Sr2AgAs [Amm2] was studied in r²SCAN+rVV10, where its Im ε_inter at ħω = 3 eV equals 8.6 and its Im ε_inter at ħω = 5 eV equals 5.5.

V2FePt2 [C2/m] was studied in r²SCAN, where its Im ε_inter at ħω = 3 eV equals 20 and its Im ε_inter at ħω = 5 eV equals 9.9.